Simulation summary

Formula	Space group	Case	Theory	Remark	Result
ZrTa	P-3m1	-	PBE+D3(BJ)-ATM+SOC	-	DOS near E_F (about ±0.2 eV) 1.543 states/eV per atom; average Fermi velocity 2.683 10⁵ m/s
La3Sc	Imm2, No. 44	-1.2% [010] uniaxial strain	r2SCAN	doubtful: the average over energy may be far from the value at the Fermi level itself, and can even change the other way	DOS near E_F (about ±0.2 eV) 1.651 states/eV per atom
Cu2F6Sn	P-31m, No. 162	-	PBE	doubtful	DOS near E_F (about ±0.2 eV) 0.385 states/eV per atom; spin polarisation of the electronic states near the Fermi level -67.45 %
RuNiSi2	P4/mmm	at 1.5 GPa	PBEsol	-	DOS near E_F (about ±0.2 eV) 0.335 states/eV per atom; average Fermi velocity 4.818 10⁵ m/s
Al3Co	Pm-3m, No. 221	+2.4% strain along the [111] axis, no transverse cell relaxation	WC	-	DOS near E_F (about ±0.2 eV) 0.388 states/eV per atom; average Fermi velocity 5.418 10⁵ m/s
MgAg2Cd	Fm-3m	-	WC	-	DOS near E_F (about ±0.2 eV) 0.262 states/eV per atom; average Fermi velocity 13.74 10⁵ m/s
GaO2Pb	P6_3/mmc, No. 194	-	LDA	-	DOS near E_F (about ±0.2 eV) 0.448 states/eV per atom
B33 ZrNi	Cmcm	at 10 GPa	PW91	-	DOS near E_F (about ±0.2 eV) 0.685 states/eV per atom; average Fermi velocity 3.174 10⁵ m/s
N4VZn4	P-43m, No. 215	pressure: 10 GPa	TPSS	-	DOS near E_F (about ±0.2 eV) 0.284 states/eV per atom; spin polarisation of the electronic states near the Fermi level 83.70 %; largest on-site spin moment 0.906 Bohr magnetons
HfTe2	-	sheet	LDA (VWN)	-	DOS near E_F (about ±0.2 eV) 0.259 states/eV per atom
Hf2Se6Ti	R-3, No. 148	+2.4% [11-20] uniaxial strain	LDA	doubtful	DOS near E_F (about ±0.2 eV) 0.155 states/eV per atom
BC8 Sn	-	-	PBE+D3(BJ)	-	DOS near E_F (about ±0.2 eV) 0.270 states/eV per atom
InGaAsSb	R3m	-4.5% biaxial strain in the (0001) plane	LAK	-	DOS near E_F (about ±0.2 eV) 0.107 states/eV per atom
CuSn3O4	P4mm	at 3 GPa	r²SCAN+rVV10	-	DOS near E_F (about ±0.2 eV) 0.197 states/eV per atom
Ge3Ni2Pt2Si	Pm, No. 6	(001) biaxial strain, ε_∥ = +2%, ε_⊥ = 0	PBE	-	DOS near E_F (about ±0.2 eV) 0.346 states/eV per atom
Pt	Fm-3m, No. 225	-	r2SCAN	-	DOS near E_F (about ±0.2 eV) 1.770 states/eV per atom; average Fermi velocity 4.215 10⁵ m/s
MoN2W	P3m1, No. 156	-	LDA	-	DOS near E_F (about ±0.2 eV) 0.616 states/eV per atom
As4Mg3Ni3	P-43m, No. 215	-	PBEsol	doubtful	DOS near E_F (about ±0.2 eV) 0.516 states/eV per atom
Pt2SiTa	Pmc2_1, No. 26	+1.5% [001] uniaxial strain	r2SCAN	-	DOS near E_F (about ±0.2 eV) 0.455 states/eV per atom
1T-PtSe2	-	-	r2SCAN	-	DOS near E_F (about ±0.2 eV) 0.195 states/eV per atom; average Fermi velocity 4.506 10⁵ m/s
Br2Ti	P-3m1, No. 164	-	LDA	-	DOS near E_F (about ±0.2 eV) 0.764 states/eV per atom; average Fermi velocity 2.528 10⁵ m/s; largest on-site spin moment 0.000 Bohr magnetons
Ge2SbGaTe5	P3m1	+1% biaxial strain in the (0001) plane	rev-vdW-DF2	doubtful	DOS near E_F (about ±0.2 eV) 0.281 states/eV per atom
Re2SeTe3	P3m1, No. 156	-	PBE	-	DOS near E_F (about ±0.2 eV) 0.890 states/eV per atom; spin polarisation of the electronic states near the Fermi level 23.96 %; largest on-site spin moment 0.529 Bohr magnetons
tetragonal Mo2B	I4/mcm	-	PBEsol	-	DOS near E_F (about ±0.2 eV) 0.695 states/eV per atom